Calculated properties

* tetragonal PbTiO3 (space group P4mm), element: O, hole: whole: r2SCAN, with a whole hole O K-edge energy at the first inflection point (full core hole) 530.5 eV, photon energy of the first O K-edge NEXAFS peak (FCH) 531.0 eV, σ_abs at the first O K-edge XAS peak (FCH) 0.872 Mb, position of the oxygen K-edge absorption maximum in the full core-hole (FCH) approximation 533.6 eV